Calculated properties

| Crystal | Space group | Case | Theory | Energy relative to the unstrained cell [meV/atom] | Mean in-plane stress, positive in tension [GPa] |
|---|---|---|---|---|---|
| VTi4CN4 | R3m, No. 160 | +0.75% biaxial strain in the (0001) plane | SevenNet-l3i5 (machine-learned potential) | 1.424 | 3.164 |